Compound & System & Functional & Remark & Electric quadrupole coupling constant C_Q of the O-17 nucleus [MHz] \\
\hline
amorphous In-Ga-Zn oxide (In:Ga:Zn = 3:2:1) & O atom (bonded to 4 In; 3.08 Å from the defect) at an O vacancy (charge 0; the missing O was bonded to 3 In and 1 Ga; nearest metals In at 1.9 Å, In at 2.1 Å, In at 2.4 Å, Ga at 2.4 Å and Ga at 3.7 Å) & HSE06 on r2SCAN geometries & such values missed their lab check; a learned potential made the glass; it may ionize in a larger cell & -1.94 \\